Calculated properties

A Tc-for-Hf substitution in baddeleyite-type HfO₂ (charge +1, spin 1, about C1 symmetry) was studied in PBEsol on HSE06 geometries, where its net spin on all the Hf atoms equals 0.04 electrons, its net spin on all the O atoms equals 0.50 electrons and its net spin on all the Tc atoms equals 1.45 electrons.
A Rh-for-Hf substitution in HfZrO₄ in Pc, monoclinic (polar orthorhombic phase, Hf and Zr in alternate (001) planes, charge -2, spin 1/2, about C1 symmetry) was studied in r2SCAN on HSE06 geometries, where its net spin on all the Hf atoms equals 0.01 electrons, its net spin on all the O atoms equals 0.16 electrons, its net spin on all the Rh atoms equals 0.82 electrons and its net spin on all the Zr atoms equals 0.01 electrons.